First-principles data

## polar Pca2_1 Hf0.5Zr0.5O2(001) slab between the O faces of two IrO2(100) electrodes shorted together, 8 cation planes thick, ordered alloy, rutile IrO2 strained to fit the film, abrupt single-domain model, polarization counted from cubic fluorite, with 1/2 N added for each outermost cation at its top interface
LDA on r2SCAN+rVV10 geometries results
remark: not checked against measurements; an electrode reconstructed
Δ[(φn,top + φn,bottom)/2] between polarization states (up − down): 0.80 eV
ΔE (Pup state minus P_down state): -0.25 J/m2

## shorted metal-ferroelectric-metal structure of Pca2_1 HfO2(001) with W(110) as top and bottom electrodes, 8 cation planes thick, bcc W strained to fit the film, abrupt single-domain model, polarization counted from cubic fluorite, with 1 O removed for each outermost cation at its top interface
LDA on r2SCAN+rVV10 geometries results
remark: not checked against measurements
Δ[(φn,top + φn,bottom)/2] between polarization states (up − down): -0.75 eV
ΔE (Pup state minus P_down state): 0.47 J/m2

## a shorted capacitor of polar (Pca21) HfO2 (001) between Mo(110) electrodes, 8 cation planes thick, bcc Mo strained to fit the film, abrupt single-domain model, polarization counted from cubic fluorite, with 1/2 N added for each outermost cation at its top interface
RPBE on r2SCAN+rVV10 geometries results
remark: not checked against measurements
Δ[(φn,top + φn,bottom)/2] between polarization states (up − down): -0.26 eV
ΔE (Pup state minus P_down state): -0.01 J/m2

## polar Pca2_1 HfO2(001) slab between the Ti faces of two TiN(111) electrodes shorted together, 8 cation planes thick, rock-salt TiN strained to fit the film, abrupt single-domain model, polarization counted from cubic fluorite, with 1/2 O added for each outermost cation at its top interface
PBEsol on r2SCAN+rVV10 geometries results
remark: not checked against measurements
Δ[(φn,top + φn,bottom)/2] between polarization states (up − down): -0.15 eV
ΔE (Pup state minus P_down state): 0.00 J/m2

## shorted capacitor of wurtzite AlN (0001) on Pt(111) and under Ti-ended TiN(111), 8 cation planes thick, fcc Pt and rock-salt TiN strained to fit the film, abrupt single-domain model
LDA on r2SCAN+rVV10 geometries results
remark: not checked against measurements; an electrode reconstructed
Δ[(φn,top + φn,bottom)/2] between polarization states (up − down): 0.14 eV
ΔE (Pup state minus P_down state): 3.26 J/m2

## ferroelectric orthorhombic (Pca2_1) Hf0.5Zr0.5O2(111) sandwiched between short-circuited Pt(111) electrodes, 6 cation planes thick, ordered alloy, fcc Pt strained to fit the film, abrupt single-domain model, polarization counted from cubic fluorite, with Al in place of all the outermost cations and 1/2 O removed for each outermost cation at its top interface
RPBE on r2SCAN+rVV10 geometries results
remark: not checked against measurements; an electrode reconstructed
Δ[(φn,top + φn,bottom)/2] between polarization states (up − down): 0.29 eV

## ferroelectric orthorhombic (Pca2_1) Hf0.5Zr0.5O2(111) sandwiched between short-circuited Ir(111) electrodes, 6 cation planes thick, ordered alloy, fcc Ir strained to fit the film, abrupt single-domain model, polarization counted from cubic fluorite, with 1 O added for each outermost cation at its top interface
RPBE on r2SCAN+rVV10 geometries results
remark: not checked against measurements
Δ[(φn,top + φn,bottom)/2] between polarization states (up − down): -0.11 eV
ΔE (Pup state minus P_down state): -0.86 J/m2

## a shorted capacitor of polar (Pca21) Hf0.5Zr0.5O2 (001) between W(110) electrodes, 8 cation planes thick, ordered alloy, bcc W strained to fit the film, abrupt single-domain model, polarization counted from cubic fluorite, with Ti in place of the metal of the electrode's first plane at its top interface
r2SCAN+rVV10 results
remark: not checked against measurements; a band edge is near the Fermi level in r2SCAN+rVV10, so carriers may spill into the film; electrons in the film probably pin an interface's barrier
Δ[(φn,top + φn,bottom)/2] between polarization states (up − down): -0.79 eV